DFT results

Within PBEsol, titanium diffusion along the (001) Σ5 twist boundary in fcc Al (remark: the same calculation in r2SCAN missed its lab check) is found to have a segregation energy from the Al lattice interior, most stable bulk site as reference (negative = stable segregation) of -0.22 eV.